DFT results

Crystal, System, Method, Remark, Result
amorphous Ga-Zn-O with Ga:Zn = 2:1, "H atom (neighbours Ga at 1.63 Å (which has 3 O), Zn at 1.92 Å (3 O); nearest O at 2.65 and 2.71 Å) at an O vacancy holding one H (charge 0; as H on metal; the missing O was bonded to 2 Ga and 1 Zn; nearest metals Zn at 1.9 Å, Ga at 2.0 Å, Ga at 2.5 Å, Ga at 2.7 Å and Ga at 3.2 Å)", HSE06 on r²SCAN geometries, a learned potential made the glass; this form is never the stable one in HSE06, N_s↑ − N_s↓ in the atom's PAW sphere 0.006 electrons
a-In–Ga–Zn–O with cation ratio In:Ga:Zn = 1:1:4, "In atom (neighbours O at 2.10, 2.14, 2.15, 2.16 and 2.36 Å; nearest metal In at 3.23 Å; 3.93 Å from the defect) at an O vacancy holding one H (charge 0; as H on metal; the missing O was bonded to 2 In and 2 Zn; nearest metals In at 1.9 Å, In at 2.2 Å, Zn at 2.3 Å, Zn at 2.5 Å and In at 3.5 Å)", HSE06 on r²SCAN geometries, a learned potential made the glass; it may ionize in a larger cell; this form is never the stable one in HSE06, N_s↑ − N_s↓ in the atom's PAW sphere 0.002 electrons; p-projected spin density integrated over the atomic PAW sphere 0.001 electrons; d-projected spin population within the atomic PAW sphere 0.000 electrons
amorphous Ga-Zn-O with Ga:Zn = 1:5, "Ga atom (neighbours O at 1.80, 1.81 and 1.87 Å; nearest metal Ga at 2.67 Å; 1.4 Å from the defect) at an O vacancy (charge +1; the missing O was bonded to 2 Ga and 1 Zn; nearest metals Ga at 1.4 Å, Ga at 1.7 Å, Zn at 2.6 Å, Zn at 3.1 Å and Zn at 3.2 Å)", HSE06 on r²SCAN geometries, a learned potential made the glass; the structure isn't a minimum in HSE06; this form is never the stable one in HSE06, N_s↑ − N_s↓ in the atom's PAW sphere 0.037 electrons; p-projected spin density integrated over the atomic PAW sphere 0.086 electrons; d-projected spin population within the atomic PAW sphere 0.018 electrons
a-In–Ga–Zn–O with cation ratio In:Ga:Zn = 2:1:1, "In atom (neighbours O at 2.11, 2.16, 2.21, 2.24, 2.27 and 2.30 Å; nearest metal Zn at 3.17 Å; 4.74 Å from the defect) at an O vacancy holding one H (charge 0; as H on metal; the missing O was bonded to 3 In and 1 Zn; nearest metals In at 1.8 Å, Zn at 2.1 Å, In at 2.2 Å, In at 2.4 Å and Ga at 3.3 Å)", HSE06 on r²SCAN geometries, a learned potential made the glass; it may ionize in a larger cell; this form is never the stable one in HSE06, N_s↑ − N_s↓ in the atom's PAW sphere 0.001 electrons; p-projected spin density integrated over the atomic PAW sphere -0.001 electrons; d-projected spin population within the atomic PAW sphere 0.000 electrons
amorphous In-Zn oxide (In:Zn = 1:3), "Zn atom (neighbours O at 1.97, 2.02, 2.03 and 2.05 Å; H at 1.71 Å; nearest metal Zn at 2.79 Å; 1.71 Å from the defect) at interstitial H (charge 0; as H on metal; nearest metals Zn at 1.7 Å, Zn at 2.1 Å, Zn at 2.5 Å, Zn at 2.8 Å and Zn at 3.1 Å)", LAK on r²SCAN geometries, a learned potential made the glass; the structure isn't a minimum in HSE06; this form is never the stable one in HSE06, N_s↑ − N_s↓ in the atom's PAW sphere -0.010 electrons; p-projected spin density integrated over the atomic PAW sphere -0.002 electrons; d-projected spin population within the atomic PAW sphere 0.106 electrons
a-InGaZnO4, "O atom (neighbours Ga at 1.82 Å (which has 3 O), Ga at 1.96 Å (5 O), In at 2.14 Å (6 O); 3.2 Å from the defect) at an O vacancy (charge +1; the missing O was bonded to 2 In and 1 Ga; nearest metals Ga at 1.9 Å, In at 2.1 Å, In at 3.0 Å, Ga at 3.7 Å and Ga at 3.7 Å)", LAK on r²SCAN geometries, a learned potential made the glass; it may ionize in a larger cell; this form is never the stable one in HSE06, N_s↑ − N_s↓ in the atom's PAW sphere 0.004 electrons; p-projected spin density integrated over the atomic PAW sphere 0.038 electrons
amorphous In-Ga-O with In:Ga = 2:1, "Ga atom (neighbours O at 1.85, 1.90, 1.93, 1.94 and 2.02 Å; nearest metal In at 3.02 Å; 2.66 Å from the defect) at interstitial H (charge 0; as H on metal; nearest metals In at 2.1 Å, Ga at 2.7 Å, In at 2.8 Å, In at 3.2 Å and Ga at 3.2 Å)", r2SCAN, a learned potential made the glass; the structure isn't a minimum in HSE06; this form is never the stable one in HSE06, N_s↑ − N_s↓ in the atom's PAW sphere -0.002 electrons; p-projected spin density integrated over the atomic PAW sphere -0.003 electrons; d-projected spin population within the atomic PAW sphere 0.000 electrons
amorphous Ga-Zn-O with Ga:Zn = 5:1, "Ga atom (neighbours O at 1.85, 1.88 and 1.90 Å; nearest metal Ga at 2.97 Å; 1.68 Å from the defect) with the most spin in its sphere at an O vacancy (charge +1; the missing O was bonded to 3 Ga; nearest metals Ga at 1.7 Å, Ga at 1.8 Å, Ga at 2.3 Å, Ga at 3.4 Å and Ga at 3.4 Å)", LAK on r²SCAN geometries, a learned potential made the glass; this form is never the stable one in HSE06, N_s↑ − N_s↓ in the atom's PAW sphere 0.108 electrons; p-projected spin density integrated over the atomic PAW sphere 0.104 electrons; d-projected spin population within the atomic PAW sphere 0.010 electrons
a-In–Ga–Zn–O with cation ratio In:Ga:Zn = 1:1:2, "Zn atom (neighbours O at 2.00, 2.06, 2.06, 2.12, 2.17 and 2.32 Å; nearest metal Zn at 2.95 Å; 3.95 Å from the defect) at interstitial H (charge 0; as H on metal; nearest metals Zn at 1.7 Å, In at 2.2 Å, Zn at 2.4 Å, Zn at 2.6 Å and Zn at 3.2 Å)", HSE06 on r²SCAN geometries, a learned potential made the glass; the structure isn't a minimum in HSE06; this form is never the stable one in HSE06, N_s↑ − N_s↓ in the atom's PAW sphere 0.000 electrons; p-projected spin density integrated over the atomic PAW sphere 0.001 electrons; d-projected spin population within the atomic PAW sphere 0.005 electrons
a-In–Ga–Zn–O with cation ratio In:Ga:Zn = 5:1:6, "Ga atom (neighbours O at 1.87, 1.89 and 1.91 Å; nearest metal Zn at 3.18 Å; 1.8 Å from the defect) with the most spin in its sphere at an O vacancy (charge +1; the missing O was bonded to 1 In, 1 Ga and 1 Zn; nearest metals Ga at 1.8 Å, Zn at 2.1 Å, In at 2.4 Å, Zn at 3.3 Å and Zn at 3.8 Å)", HSE06 on r²SCAN geometries, a learned potential made the glass; it may ionize in a larger cell; this form is never the stable one in HSE06, N_s↑ − N_s↓ in the atom's PAW sphere 0.125 electrons; p-projected spin density integrated over the atomic PAW sphere 0.100 electrons; d-projected spin population within the atomic PAW sphere 0.012 electrons
a-In–Ga–Zn–O with cation ratio In:Ga:Zn = 3:1:2, "O atom (neighbours In at 2.14 Å (which has 6 O), In at 2.17 Å (4 O), Zn at 2.20 Å (5 O), In at 2.21 Å (6 O); 3.76 Å from the defect) at an O vacancy holding one H (charge 0; as H on metal; the missing O was bonded to 3 In and 1 Ga; nearest metals In at 2.0 Å, Ga at 2.1 Å, In at 2.2 Å, In at 2.3 Å and Zn at 3.2 Å)", HSE06 on r²SCAN geometries, a learned potential made the glass; it may ionize in a larger cell; this form is never the stable one in HSE06, N_s↑ − N_s↓ in the atom's PAW sphere 0.005 electrons; p-projected spin density integrated over the atomic PAW sphere 0.049 electrons
amorphous In-Ga oxide (In:Ga = 1:5), "O atom (neighbours Ga at 1.82 Å (which has 3 O), In at 2.11 Å (5 O), Ga at 2.21 Å (5 O); 2.68 Å from the defect) at an O vacancy (charge +1; the missing O was bonded to 4 Ga; nearest metals Ga at 1.9 Å, Ga at 2.1 Å, Ga at 2.4 Å, Ga at 2.4 Å and Ga at 3.2 Å)", r2SCAN, a learned potential made the glass; this form is never the stable one in HSE06, N_s↑ − N_s↓ in the atom's PAW sphere 0.007 electrons; p-projected spin density integrated over the atomic PAW sphere 0.069 electrons